DFT results

With PBEsol on r2SCAN geometries, we obtain for titanium in place of an nickel atom in amorphous Ni55W45 (mean across local environments, one per site) (remark: not checked against measurements; a learned potential made the glass) a site-substitution energy against elemental bulk Ti and Ni of -0.18 eV. With optB86b-vdW, we obtain for 2L CdI2 (parallel, AbC AbC) (anion positions in capital letters, lowest atomic plane first) (remark: not checked against measurements; sensitive to the choice of valence shells) an interlayer distance between facing atomic planes of 3.415 Å. Calculations on As on Ge's site in rutile GeO2 (P42/mnm) (charge 0, spin 1/2, about D2h symmetry, nucleus: Ge with 6 O at 1.86 to 1.91 Å, 3.45 Å from the atom with the most spin, mean of 4 alike) with HSE (remark: this charge is never the stable one; the isotropic part lacks core polarization) yield a ⁷³Ge A-tensor principal component with the smallest absolute value of -16.4 MHz, a ⁷³Ge hyperfine principal value A2 (ordered by magnitude) of -16.4 MHz and a principal component of A(⁷³Ge) with the largest absolute value of -17.2 MHz. Calculations on the etch step (*Ge)(*GeH)2GeH + HCl(g) → (*GeH)2GeHCl + *GeH (HCl breaking the Ge-Ge back bond) on Ge(110) with a single hydrogen atom chemisorbed on each first-layer germanium atom (A_cell = 1.36 nm²) with HSE06-D3(BJ)//r2SCAN+rVV10 (remark: not checked against measurements) yield a reactant adsorption energy (negative if bound) of -0.18 eV and a relative energy of the product (separated reactants = 0) of 0.00 eV. Calculations on In2S3 bilayer (α-In2Se3 type) with the upper layer fourfold side up on the lower layer fourfold side down, sliding from AbBcA BaCcB to AbBcA CbAaC (anion sites in capitals, lowest plane first, at a biaxial strain of +2%) with LDA (remark: not checked against measurements; a change to the β form may be easier than sliding) yield a sliding energy barrier of 27.35 meV per unit cell and an energy barrier per unit area for interlayer sliding of 2.075 meV/Å². With HISS, we obtain for S on Zn's site in zinc-blende ZnS (F-43m) (net spin 0 μB at charge +2 and 1 μB at charge +1) (remark: the spin is unsure; a lower electronic state was found; such values missed their lab check) a luminescence band width at 0 K for capture of an electron by the defect with charge +2 of 0.31 eV. Calculations on the complex formed by O-site N and O-site N in anatase titanium dioxide (#141) (charge +2, Ci but nearly C2h symmetry, local vibrational mode: the only one, mainly a stretch of N-N) with r²SCAN (remark: its lab check passed, but had no case like this) yield a harmonic wavenumber shift Δν for double ¹⁵N-for-¹⁴N substitution of the defect's two nitrogen atoms of -52.8 cm-1. Calculations on an O atom (bonded to C) of intact adsorbed CO2 on a-Al2O3 with F coverage of 7.2 nm⁻² (at a coverage of 0.90/nm²) with r2SCAN+rVV10 (remark: one small patch, and a learned potential made the glass; the surface is metastable, as it has a lower form) yield an interatomic distance between bonded O and C atoms of 1.14 Å and a Δz above the uppermost heavy atom of the adsorbate-free surface of 1.7 Å. With r²SCAN, we obtain for an O atom (bonded to 2 In, 1 Ga and 1 Zn; 2.64 Å from the defect) at an O vacancy (charge 0; the missing O was bonded to 2 In and 2 Ga; nearest metals In at 1.9 Å, Ga at 2.1 Å, Ga at 2.2 Å, In at 2.4 Å and Zn at 2.9 Å) in amorphous indium gallium zinc oxide with an atomic ratio of In:Ga:Zn = 2:1:2 (remark: such values missed their lab check; a learned potential made the glass; it may ionize in a larger cell; the sign means little, as η is near 1) a nuclear quadrupole coupling constant C_Q of ¹⁷O of 1.99 MHz and an asymmetry parameter of the nuclear quadrupole interaction of 0.90. Calculations on Ga-site Ru in zinc-blende gallium arsenide (global-minimum configuration found for each charge state) with DD-r2SCAN yield a minimum principal component of the elastic dipole tensor for q = 0 (positive = expansive) of -3.9 eV, an intermediate eigenvalue of the elastic dipole tensor in charge state 0 (positive for lattice expansion) of -3.4 eV and a highest principal component of the elastic dipole tensor, P_max (charge state 0, positive for expansion of the host) of 2.9 eV. With r²SCAN, we obtain for an extra W atom in hydrogenated amorphous silicon nitride (SiN:H) with 20% H (charge +3, mean over cells' lowest sites) (remark: this method missed its lab check; the glass is a bond-switching model) a dNN of W of 1.85 Å. Calculations on AlN in the flat-layer P6_3/mmc-type hexagonal structure (planarity imposed), with Be on 16.7% and Sn on 16.7% of cation sites (zero pressure, one Al32Be8Sn8N48 SQS) with LDA (remark: not checked against measurements) yield a relative energy (wurtzite phase = 0) of 270.4 meV per formula unit. With r2SCAN-D4/SMD//B3LYP-D4 with no outer waters, we obtain for the aqueous complexation reaction [Fe(H2O)6]3+ + C6H15NO3 = [Fe(C6H15NO3)(H2O)5]3+ + H2O (ligand, in any protonation state: triethanolamine) (remark: the same calculation in ωB97M-V/SMD missed its lab check; the method's mean absolute error on like measurements is 10.1 log units) a log10 of the stability constant at 25 °C of 22.6. With HSE, we obtain for W on In's site in zinc-blende InAs (F-43m) (charge +1, 2 unpaired electrons) an on-site IFC of W (isotropic) of 15.6 eV/Å². With GGA-PBEsol, we obtain for the band of the Si-H stretch of SiH bonded to Ge and two Si (one mode per cell) beside the reacting site before the step SiH2Cl2(g) → SiH2Cl* + Cl* (at two bonded surface atoms (bare Ge and bare Ge)) on otherwise hydrogen-covered silicon (110) face (1.3 nm² per periodic cell) an average length of the bonds undergoing the stretching vibration of 1.513 Å. Calculations on Os diffusion via vacancies in tungsten carbide (#187) (substituting for C, as a complex with a vacant C site) with RPBE on r2SCAN geometries (remark: not checked against measurements; an upper bound; activation energies built on it missed their lab check) yield a migration barrier within the (001) plane of 3.68 eV, an upper bound on the 3D migration barrier of 4.75 eV and a highest transition-state energy among the impurity hops, referenced to the ground-state impurity–vacancy complex of 3.39 eV. With HSE06 on r2SCAN geometries, we obtain for a Zn atom (neighbours O at 1.94, 2.06 and 2.13 Å; H at 1.61 Å; nearest metal Zn at 2.83 Å; 1.61 Å from the defect) at an O vacancy with one H 2.1 Å away (charge -1; as H on metal; the missing O was bonded to 2 Ga and 1 Zn; the metals nearest to the vacant site are Ga at 1.6 Å, Zn at 1.9 Å, Ga at 1.9 Å, Ga at 2.7 Å and Zn at 3.4 Å) in amorphous In-Ga-Zn oxide (In:Ga:Zn = 2:1:1) (remark: such values missed their lab check; a learned potential made the glass; it may ionize in a larger cell; metals trap two of the electrons, and in HSE06 such forms are almost never as stable as charge +1; the sign means little, as η is near 1) a nuclear quadrupole coupling constant C_Q of ⁶⁷Zn of -34.6 MHz and an asymmetry parameter of the nuclear quadrupole interaction of 0.88. With r2SCAN+rVV10//rev-vdW-DF2, we obtain for H* on Al-terminated RuAl(100) with CO* preadsorbed at a coverage of 11.2 nm⁻² (slab cell with a surface area of 1.07 nm²) (remark: the same calculation in rev-vdW-DF2 missed its lab check on clean surfaces; an adsorbed state may be short-lived) a H2(g)-referenced formation energy of -0.31 eV and a coverage-induced change in adsorption energy from the clean surface (positive if weaker) of -0.21 eV. Calculations on the conversion of adsorbed N2H4 and adsorbed iodine into adsorbed NH2NH and adsorbed HI on Hf/N-terminated HfN(100) with harmonic transition-state theory on r2SCAN+rVV10//rev-vdW-DF2 (remark: the same calculation in rev-vdW-DF2 missed its lab check on barriers; freeing the products takes more than this barrier; a lower minimum lies just before the saddle; probably too high; no saddle, and the path may rise further; a reactant or product has no intact minimum) yield a log10 of the forward rate constant in s⁻¹ at 200 °C, per site at unit coverages of -3.4, a log10 of the forward rate constant in s⁻¹ at 300 °C, per site at unit coverages of -0.3 and a log10 of the forward rate constant in s⁻¹ at 400 °C, per site at unit coverages of 1.9. With transition-state theory on RPBE//r2SCAN+rVV10, we obtain for the reaction AsH* → As* + H* (decomposition of an adsorbed fragment; the group's H moves to a surface Ge atom that is bonded to its site) bridging neighbouring atoms of two dimers in one row (Ge and Ge) on Si(001)-2×1 surface terminated by a top layer of Ge, otherwise free of adsorbates (A_cell = 2.36 nm²) (remark: r2SCAN+rVV10 missed its lab check on barriers) a lg(k/s⁻¹) for passage through the transition state at 400 °C of 5.4, a lg(k/s⁻¹) for passage through the transition state at 600 °C of 7.1, a lg(k/s⁻¹) for passage through the transition state at 800 °C of 8.2 and a lg(k/s⁻¹) for passage through the transition state at 1000 °C of 8.9. Calculations on the gas-phase ligand exchange Pt(acac)2 + AlI3 → Pt(acac)I + Al(acac)I2 (acac: acetylacetonate) with ωB97M-V//ωB97X-D3(BJ) (remark: not checked against measurements; a far lower saddle may exist) yield a singlet TS enthalpy relative to isolated reactants (T = 298 K) of -11.1 kJ/mol. With r²SCAN, we obtain for an In atom (bonded to 5 O; 2.93 Å from the defect) at an O vacancy (charge +2; the missing O was bonded to 3 In; nearest metals In at 2.7 Å, In at 2.7 Å, Ga at 2.8 Å, In at 2.9 Å and In at 3.2 Å) in In-Ga-O in the amorphous phase (In:Ga at. ratio 1:1) (remark: such values missed their lab check, which had only other elements; a learned potential made the glass) a C_Q(¹¹⁵In) of 260 MHz and an asymmetry parameter of the nuclear quadrupole interaction of 0.74. Calculations on an O atom (neighbours Ga at 1.85 Å (which has 5 O), Ga at 1.87 Å (4 O), Ga at 2.02 Å (5 O); 1.45 Å from the defect) at an O vacancy (charge +2; the missing O was bonded to 3 Ga; nearest metals Ga at 1.8 Å, Ga at 2.0 Å, Ga at 2.4 Å, Ga at 3.2 Å and Ga at 3.2 Å) in amorphous Ga-Zn oxide (Ga:Zn = 5:1) (1 eV broadening, energy scale calibrated to ZnO's measured peak) with r2SCAN with a full core hole (remark: not checked against measurements; a learned potential made the glass) yield an O K-edge XAS peak cross-section (1st of 4 peaks) of 1.18 Mb, a σ_abs at O K-edge peak 2 of 4 of 0.83 Mb, an O K-edge XANES intensity at the top of peak 3 of 4 (as a cross section) of 0.62 Mb and an oxygen K-edge X-ray absorption cross section at peak 4 of 4 of 0.43 Mb. With rev-vdW-DF2, we obtain for the reaction MoH2Cp2* → MoH2(cyclo[CCHCHCHCH])(Cp)* + H* on Mo/Si-terminated tetragonal MoSi2(110) (remark: this method puts whole depositions too far uphill; an adsorbate's ring lies on the surface, and has nearly left its metal) a reaction energy at infinite separation of the adsorbed species of -0.80 eV. Calculations on TaH(CH3)3Cl + AlH3 → TaH2(CH3)3 + AlH2Cl (gas-phase ligand exchange) with r2SCAN-D4//ωB97X-D3(BJ) (remark: not checked against measurements) yield a ΔHr(T = 298 K) of 16.0 kJ/mol. With r2SCAN+rVV10, we obtain for the band of the bend of OH bonded to Si and Y (one mode per cell) at the reacting site before the step Y-O-H* + HfCl4 → Y-O-HfCl3* + HCl (earlier: YCp3 binds at O-H and loses Cp as CpH, then H2O replaces the grafted group's Cp with OH, releasing CpH (twice)) on OH-terminated α-cristobalite SiO2(101) with 4.9 single Si-OH groups per nm² (1.6 nm² per periodic cell) (remark: not checked against measurements; one OH had gained or lost an atom beforehand, which the equation doesn't show; noisy force constants) an IR band intensity per simulation cell (electric field along the surface normal) of 63 km/mol. Calculations on a recoiling Ga atom in GaN (P63mc) (wurtzite structure, bonded to 4 N, 192-atom cell at 0 K, kicked along [-0.52 1 -0.48 0.13], 41° from pointing at a bonded neighbour, on a line that passes 0.5 Å from the Ga atom 3.2 Å ahead) with r2SCAN molecular dynamics (remark: not checked against measurements; from the kinematics of one head-on collision with a free atom) yield a lowest Xe ion impact energy that can deliver the threshold recoil for any residual damage of 49.4 eV and a knock-on threshold Eth (incident electron energy, any stable defect) of 799 keV. Calculations on an O atom (neighbours In at 2.06 Å (which has 5 O), In at 2.18 Å (6 O), In at 2.19 Å (5 O), In at 2.25 Å (5 O); 2.39 Å from the defect) at an O vacancy holding two H (charge 0; as two H on metals; the missing O was bonded to 4 In; nearest metals In at 1.9 Å, In at 2.1 Å, In at 2.4 Å, In at 2.6 Å and In at 3.4 Å) in amorphous In-Zn oxide (In:Zn = 2:1) with HSE06 on r2SCAN geometries (remark: such values missed their lab check; a learned potential made the glass) yield a nuclear quadrupole coupling constant C_Q of ¹⁷O of 2.10 MHz and an asymmetry parameter of the nuclear quadrupole interaction of 0.40. Calculations on O2* dissociation to 2 O* on PF3/Ru(0001) at a coverage of 2.9 PF3/nm² (slab cell with a surface area of 1.02 nm²) with RPBE//rev-vdW-DF2 (remark: any barrier to entering the layer is left out; the saddle is mainly another motion than the bond's breaking) yield a transition-state energy relative to the gas-phase reactant of -1.19 eV. Calculations on Al on Zr's site next to interstitial H in HfZrO4 (Pc) (polar orthorhombic phase, Hf and Zr in alternate (001) planes, charge -1, spin 1/2, about C1 symmetry, nucleus: Zr with 7 O at 2.09 to 2.48 Å, with the most spin) with PBEsol on HSE06 geometries (remark: this charge is never the stable one) yield a Voronoi spin population of the atom of 0.356 electrons. Calculations on Pd migration by the vacancy mechanism in MoC (P-6m2) (on C's site, paired with a vacancy of C) with optB86b-vdW on r2SCAN geometries (remark: the same calculation in r2SCAN missed its lab check; an upper bound) yield a Q at fixed vacancy concentration of 2.08 eV. With r²SCAN, we obtain for a Si dangling bond (backed by two Si and one O) near the interface of Al2O3 on Si(001) (0.6 Å into the Si from interface 2, the lower (001) face of Si against Al2O3, total charge 0, reaction: Si-F + H2O → Si-OH + HF) (remark: one path at one site in one model; an end point may not be fully relaxed; the path dips below its end; only H's modes are counted, with one too many at the saddle; not checked against measurements) a vibrational zero-point term in the forward activation barrier for ¹H of -0.040 eV, a ΔZPE of the forward barrier for D of -0.028 eV, a change in reverse barrier height due to zero-point energy, H case of 0.010 eV, a zero-point correction to the reverse barrier with deuterium of 0.007 eV, a ΔE_ZPE (reaction, H) of -0.050 eV and a zero-point energy contribution to ΔE of reaction, with deuterium of -0.035 eV.